Task: estimate the HSEsol result for Hg27TeS26 (space group F-43m).
Answer: atomic volume 25 Å³/atom

Task: estimate the r²SCAN+rVV10 result for La5InSe4 (space group I4/m).
Answer: B_0 66 GPa

Q: What does r²SCAN+U give for Ni16Sn15PO48 (space group R3)?
A: The modulus of rigidity is 79 GPa and the elastic modulus is 206 GPa.

Task: estimate the DFT (r2SCAN) result for Ti8C3N2 (space group R-3m).
Answer: ρ 4.78 g/cc, E_compound − E_competing phases 16 meV/atom, cohesive energy E_c 6.55 eV per atom and density of states at the Fermi energy 0.48 per eV per atom

Q: What does DFT (r2SCAN) give for TiNiAs (space group Pnma)?
A: The ρ is 7.38 g/cc, the E_compound − E_competing phases is -36 meV/atom, the cohesive energy E_c is 4.89 eV per atom and the density of states at the Fermi energy is 0.65 per eV per atom.

Task: estimate the DFT (r2SCAN) result for the (101) surface of MnP-type FeAs (space group Pnma).
Answer: specific surface energy 1.1 J/m²

Task: estimate the DFT (r2SCAN) result for Ir2B (space group P6_3/mmc).
Answer: atomic volume 12 Å³/atom

Task: estimate the DFT (r2SCAN) result for Y3Sc2Ge3 (space group P6_3/mcm).
Answer: formation energy from the elements -0.9 eV per atom